{"compound": "dissociation of adsorbed CH₃CHCHC into adsorbed CH₃CCHC and H on Ru(101̄5)", "method": "r2SCAN+rVV10//rev-vdW-DF2", "remark": "the same calculation in rev-vdW-DF2 missed its lab check", "activation barrier relative to the adsorbed reactant [eV]": 0.22}
{"compound": "dissociation of adsorbed CH₃CH₂C(O)CHCHCCH into adsorbed CH₃CHC(O)CHCHCCH and H on Mo(110)", "method": "rev-vdW-DF2", "remark": "this method missed its lab check", "activation barrier relative to the adsorbed reactant [eV]": 0.45, "apparent activation energy relative to the gas-phase reactant [eV]": -5.76}
{"compound": "CO* → C* + O* on O-precovered Ir(211) (3.7 O/nm²)", "system": "surface cell area 1.09 nm²", "method": "optB88-vdW//rev-vdW-DF2", "remark": "the same calculation in rev-vdW-DF2 missed its lab check on clean surfaces' barriers", "activation barrier relative to the adsorbed reactant [eV]": 2.76, "reverse reaction barrier with respect to separately adsorbed products [eV]": 0.65, "apparent activation energy relative to the gas-phase reactant [eV]": 0.73, "E_TS(covered) − E_TS(clean), both relative to the gas phase [eV]": 0.96}